HSE06@PBE predicts that the (001) surface of BiGaO$_{3}$ (C2/m) (d$_{slab}$ = 6.9 Å) has a calculated smallest direct gap of 3.958 eV.

When bulk Ga0.5In0.5As (alloy, F-43m) is measured, the band gap is 0.75 eV. PBE predicts that the (010) surface of InGaAs$_{2}$ (Cm) (d$_{slab}$ = 10.5 Å) has a calculated smallest direct gap of 0.729 eV.